First-principles data

1. LiBe2AlSe4 (#7): DD-RSH-CAM with spin-orbit coupling calculated excess of the smallest direct bandgap over the fundamental bandgap at the DD-RSH-CAM level 0.00 eV